DFT-HSE06 gives Ta3In [P4/mmm] a DOS within ~0.2 eV of E_F of 0.399 states/eV per atom and an average electron speed at the Fermi level of 4.806 10⁵ m/s.

DFT-HSE06 predicts that Ba2CuO3 [Immm] (+1.5% biaxial strain in the (001) plane, other dimensions held) has a DOS within ~0.2 eV of E_F of 0.090 states/eV per atom, an energy relative to the unstrained structure of 4.390 meV per atom and a mean in-plane normal stress in the tension-positive convention of 2.653 GPa.

DFT-r2SCAN predicts that Zr2Co2Au [Immm] (remark: doubtful: the cells may be in different spin or electronic states, so their differences needn't come from the stated change) has a DOS within ~0.2 eV of E_F of 0.547 states/eV per atom.

DFT-PBEsol gives copper dialuminide (CuAl2) [P2_1/m] a DOS within ~0.2 eV of E_F of 0.292 states/eV per atom, a ħω_p (directional average) of 7.700 eV and a direction-averaged ρλ of 9.061 10⁻¹⁶ Ω m².

TM predicts that α-titanium [P6_3/mmc] ((10-10) biaxial strain, ε = -1.2%) has a DOS within ~0.2 eV of E_F of 1.033 states/eV per atom, an average electron speed at the Fermi level of 2.884 10⁵ m/s, an energy relative to the unstrained structure of 4.440 meV per atom and a mean in-plane normal stress in the tension-positive convention of -2.695 GPa.

DFT-HSE06 predicts that BaZn4Ge2Si [P4/mmm] has a DOS within ~0.2 eV of E_F of 0.156 states/eV per atom.

OFR2 gives Ti2InN [R3m] a DOS within ~0.2 eV of E_F of 0.560 states/eV per atom, an average electron speed at the Fermi level of 2.766 10⁵ m/s and a ΔE relative to P63/mmc of 24.59 meV per atom.

r2SCAN+SOC predicts that MoPt3 [Pmmn] ((100) biaxial strain, ε = +1.6%) has a DOS within ~0.2 eV of E_F of 0.730 states/eV per atom, an energy relative to the unstrained structure of 11.77 meV per atom and a mean in-plane normal stress in the tension-positive convention of 7.316 GPa.